DFT-LDA predicts that alpha′-CoFe (remark: without LO-TO splitting) has a maximum zone-center phonon frequency (no LO-TO splitting) of 251 cm⁻¹.
GGA-PBEsol predicts that tetragonal Zr3AuZn2 in P4mm, No. 99 (remark: without LO-TO splitting) has a maximum zone-center phonon frequency (no LO-TO splitting) of 217 cm⁻¹.